Task: estimate the LAK on r2SCAN geometries result for a Ga atom (bonded to 4 O; 3.34 Å from the defect) at an O vacancy (charge +2; the missing O was bonded to 3 Ga; nearest metals Ga at 2.4 Å, Ga at 2.5 Å, Ga at 2.6 Å, Ga at 2.8 Å and Zn at 3.0 Å) in amorphous GaZnO_x (Ga/Zn = 2/1) (remark: such values missed their lab check; a learned potential made the glass; includes a lasting rearrangement of the glass).
Answer: ⁷¹Ga quadrupole coupling C_Q (eQV_zz/h) 17.7 MHz

Q: What does PBEsol on HSE06 geometries give for the model's only Si atom bonded to two O, one Ge and one Si in the Si0.75Ge0.25 in a stack of SiO2/relaxed Si0.75Ge0.25(001) (remark: atoms' shifts narrowly missed their lab check; one small model of the interface; the alloy is an ordered stand-in; the frozen core made Si's shifts 12% too large in test molecules)?
A: The initial-state Si 2p binding-energy shift (relative to the mean line inside the Si0.75Ge0.25) is 1.19 eV.